DFT results

Sn2SSe [Pmn21], neutral Se vacancy, 32-atom cell, from the pure elements | r2SCAN+rVV10 | defect formation energy: 2.4 eV
α-aluminum trifluoride [R-3c, rhombohedral], neutral fluorine monovacancy, 32-atom cell, Al-rich growth conditions | PBEsol+D3(BJ) (remark: doubtful: it includes the strain energy of another functional's geometry) | defect formation energy: 2.3 eV
trigonal As5Ga2In4Sb [P3m1, trigonal], neutral antimony on the gallium site (next to 4 As), 36-atom supercell, referenced to the pure elements | DFT (PBE) | defect formation energy: 1.4 eV
trigonal HfS3SeZr [P3m1, trigonal], neutral sulfur monovacancy (site 1 of 3), 24-atom supercell, referenced to the pure elements | MACE-MPA-0+D3(BJ) (machine-learned potential) | defect formation energy: 3.8 eV
monoclinic BiSb3Te6 [Cm, monoclinic], neutral tellurium monovacancy (site 4 of 6), 30-atom supercell, referenced to the pure elements | r2SCAN+rVV10 (remark: doubtful: it includes the strain energy of another functional's geometry) | defect formation energy: 1.4 eV
In2GaB3N3P3 [P31m], neutral P interstitial, 36-atom cell, from the pure elements | MACE-MPA-0 (machine-learned potential) | defect formation energy: 2.0 eV
ferroelectric lithium tantalate [R3c, rhombohedral], neutral native oxygen interstitial, 40-atom supercell, referenced to the pure elements | SCAN (remark: doubtful: it includes the strain energy of another functional's geometry) | defect formation energy: 1.8 eV
monoclinic CHf3N2 [P2_1/m, monoclinic], neutral native carbon interstitial, 24-atom supercell, referenced to the pure elements | LAK (remark: doubtful: it includes the strain energy of another functional's geometry) | defect formation energy: 4.5 eV